DFT results

With HSE06 hybrid DFT, we obtain for Ba3CaO4 (Pm-3m) (remark: doubtful: the cell and its end members may not have kept one structure) an energy of mixing from BaO and CaO in the Fm-3m structure of 125.1 meV/atom.
With DFT (PBEsol), we obtain for BaCa3O4 (Pm-3m) (remark: doubtful: the cell and its end members may not have kept one structure) an energy of mixing from BaO and CaO in the Fm-3m structure of 170.7 meV/atom.